Simulation summary

r2SCAN meta-GGA predicts that self-trapped holes (a peroxide at charge +2) in amorphous In-Ga-Zn oxide (In:Ga:Zn = 1:1:2) (charge +2, as a peroxide ion, with O bonded to Zn at 1.96 Å, Zn at 2.09 Å, In at 2.22 Å, and O bonded to Zn at 2.09 Å, In at 2.22 Å) (remark: a learned potential made the glass; the holes would rather be in the valence band) has a bond length d(O-O) of 1.537 Å, a highest harmonic wavenumber of the defect with the host atoms frozen of 787 1/cm and an average net Bader charge on that O of -0.73 e. rev-vdW-DF2 predicts that HCHO adsorbed on Ir(111), with a quarter layer of O in fcc hollows (2×2) (coverage 0.98 per nm², reacted: split into CHO (on Ir and O) and H (on Ir), 1 C-H bond opened) (remark: not checked against measurements; other products may be lower) has a reaction energy for chemisorption from the gas, with reaction at the surface (negative = exothermic) of -2.17 eV. r2SCAN+rVV10 on rescaled rev-vdW-DF2 geometries gives a single Nb_Si defect 0.5 Å beneath the Si-terminated t-MoSi2(112) surface (Nb shifts off the site during geometry optimization) (remark: the same calculation in rev-vdW-DF2 missed its lab check on pure metals) a substitution energy of Nb for Si relative to bulk Nb and bulk Si of 0.99 eV and a segregation energy E_seg with respect to the same type of site at a depth of 4.4 Å (negative if this site is favoured) of -0.68 eV. rev-vdW-DF2 predicts that subsurface interstitial H under the Al/Sc-terminated Al3Sc(111) surface (the most weakly bound atom of an adsorbed layer of 10.3 H atoms/nm² (9 per cell), with the others left on the surface, most stable site 2.15 to 4.3 Å deep) has a H local vibrational mode (LVM) frequency, lowest of three, host frozen of 718 1/cm, a ν_mid(H) (middle of 3 modes, fixed host) of 1051 1/cm and a highest of the three H normal-mode frequencies in a rigid host of 1075 1/cm. B2GP-PLYP-D3(BJ)//ωB97X-D3(BJ) predicts that dissociative electron attachment to gas-phase CF3CO yielding CF3C⁻ + O (parent molecule: trifluoroacetyl radical) (remark: not checked against measurements) has a 0 K thermochemical limit for the reaction of 5.51 eV. r2SCAN+rVV10 gives an individual C atom on an uncovered TaC(100) substrate a d_min(adatom–C) at the lowest-energy adsorption site of 1.28 Å, an adsorption height at the most stable site, measured from the clean surface's topmost atom of 1.19 Å, an atoms-in-molecules (AIM) charge at the lowest-energy site of -0.73 e and an absolute Hirshfeld spin moment of the adatom at its most stable site of 0.00 Bohr magnetons. HSE06 hybrid DFT predicts that MnP-type IrSi in Pnma (remark: not checked against measurements; the lattice has imaginary phonons at 295 K in one or more functionals) has a G/A (ballistic) across (111) of 0.557 ×10¹⁵ S/m² and an average Sharvin conductance per unit area over all plane orientations of 0.423 ×10¹⁵ S/m². DLPNO-CCSD(T)/CBS//B3LYP-D4 plus ωB97M-V/SMD solvation predicts that aqueous-phase scission of the germanium–silicon bond in GeH(SiH3)(OH)-SiH3 (a molecular model for SiGe) by the OH⁻ ion (3 extra explicit H2O, [etchant] = 1 M, associative pathway) (remark: this method missed its lab check) has a ΔGRC relative to isolated reactants (T = 25 °C) of 8.8 kJ mol⁻¹, a Gibbs free energy difference ΔG at 25 °C of transition state 1 (Ge-O formation accompanied by H transfer) with respect to the sum of the isolated reactants of 44.9 kJ mol⁻¹, a ΔG(INT1, adduct) at 25 °C relative to separated reactants of 41.7 kJ mol⁻¹, a ΔG‡(TS2) with respect to the separated reactants for Ge–Si bond scission at 25 °C of 87.3 kJ mol⁻¹, a G(INT2) − G(separated reactants) at 25 °C (bond broken, new group on the center) of 82.7 kJ mol⁻¹ and a relative Gibbs energy of the third transition state (hydrogen transfer, 25 °C, separated reactants = 0) of 90.3 kJ mol⁻¹. transition-state theory on rev-vdW-DF2//r2SCAN+rVV10 gives the reaction O-[C3H9Si]* + MoO2Cl2 → O-MoO2Cl* + [C3H9Si]Cl at a full inhibitor layer of (diethylamino)trimethylsilane (bound by SiMe3(NEt2) + H* → SiC3H9* + C4H11N; 2.7 per nm²), less one molecule per cell, on a-Al2O3 with an OH site density of 7.2 sites/nm² (in-plane cell area 1.11 nm², pressure of the gas 10 Pa) (remark: not checked against measurements; one patch of a glass that a learned potential made; the slab has a lower form; with estimated vibrations) a base-10 logarithm of the per-site net rate in s⁻¹ at 250 °C, assuming no competing reactions of -5.3, a base-10 logarithm of the per-site net rate in s⁻¹ at 400 °C, assuming no competing reactions of -4.5 and a base-10 logarithm of the per-site net rate in s⁻¹ at 550 °C, assuming no competing reactions of -4.0. harmonic transition-state theory on optB88-vdW//rev-vdW-DF2 gives the reaction Ru(C2H5)Cp(CO)2* + O* → Ru(C2H5)(CO)2* + cyclo[CH(O)CHCHCHCH]* on Ru(10-15) (remark: the same calculation in rev-vdW-DF2 missed its lab check on barriers; the saddle is only one stage's, and another may be higher; DFT didn't follow the whole path; the saddle is mainly another motion than the bond's breaking) a log10 of the forward reaction rate per site in s⁻¹ at unit coverages and 200 °C of -7.5, a log10 of the forward reaction rate per site in s⁻¹ at unit coverages and 300 °C of -4.0, a log10 of the forward reaction rate per site in s⁻¹ at unit coverages and 400 °C of -1.5 and a log10 of the site-normalized backward rate constant in s⁻¹ at unit coverages, 300 °C of -8.5. HSE06 on r2SCAN geometries predicts that an H atom (neighbours Ga at 1.58 Å (which has 3 O), Ga at 1.77 Å (4 O); nearest O at 2.30 and 2.46 Å) at an O vacancy holding two H (charge +1; as unbonded H and H on metal; the missing O was bonded to 3 Ga; nearest metals Ga at 1.7 Å, Ga at 2.1 Å, Ga at 2.5 Å, Ga at 3.0 Å and Ga at 3.4 Å) in a-Ga-Zn-O (cation ratio Ga:Zn = 5:1) (remark: a learned potential made the glass; this form is never the stable one in HSE06) has a ¹H isotropic hyperfine parameter a of 5.2 MHz, a ¹H A-tensor principal value (smallest by absolute value) of 3.2 MHz, a ¹H HFCC (intermediate-magnitude principal component) of 3.4 MHz and a principal ¹H hyperfine coupling constant of greatest magnitude of 9.1 MHz. r2SCAN+rVV10 predicts that the reaction SiMe(NMe2)3 → SiMe(NMe2)2* + NMe2* (SiMe(NMe2)3 = tris(dimethylamino)(methyl)silane) on bare W(110) (1.13 nm² cell) (remark: not checked against measurements) has a reaction energy from the separated reactants to the adsorbed products, with the surface annealed of -3.87 eV. PBE0-D3(BJ)//ωB97X-D3(BJ) predicts that the gas-phase abstraction SiF4 + SiH3 → SiF3 + SiH3F has an enthalpy change from reactants to products at 298 K of 53.7 kJ mol⁻¹. LAK on r2SCAN geometries gives an O atom (bonded to 2 In, 1 Ga and 1 Zn; 3.84 Å from the defect) at interstitial H (charge -1; as H on metal; nearest metals Zn at 1.6 Å, Ga at 1.8 Å, In at 3.1 Å, Ga at 3.2 Å and Ga at 3.2 Å) in amorphous multicomponent oxide with In, Ga and Zn cations in a mole ratio of 1:2:1 (remark: such values missed their lab check; a learned potential made the glass; usually not the lowest form at this charge) an oxygen-17 quadrupolar coupling C_Q of 3.21 MHz. r2SCAN meta-GGA predicts that an N vacancy near the interface of Si3N4 on the polar faces of Al0.25Ga0.75N (1.2 Å into the amorphous Si3N4 from interface 1, the metal face, (0001), of Al0.25Ga0.75N against Si3N4, at a site bonded to 1 Ga + 2 Si) (remark: one site in one model; shallow levels aren't counted) has a charge state with minimum formation energy at the Al0.25Ga0.75N VBM of 3 e and a stable charge state at the CBM of Al0.25Ga0.75N of -1 e. transition-state theory with Eckart tunneling on PW6B95-D3(BJ)//ωB97X-D3(BJ) predicts that the vapor-phase ligand metathesis of NbCl5 with AlH3 giving NbHCl4 and AlH2Cl (remark: not checked against measurements; in ωB97M-V at 300 °C it's limited by collisions, so only an upper bound; overstated, as the saddle lies below the reactants) has a log₁₀ of the rate coefficient in cm³ molecule⁻¹ s⁻¹ at 100 °C in the high-pressure limit of -9.4, a log₁₀ of the rate coefficient in cm³ molecule⁻¹ s⁻¹ at 200 °C in the high-pressure limit of -9.3, a log₁₀ of the rate coefficient in cm³ molecule⁻¹ s⁻¹ at 300 °C in the high-pressure limit of -9.3 and a log₁₀ of the rate coefficient in cm³ molecule⁻¹ s⁻¹ at 400 °C in the high-pressure limit of -9.2.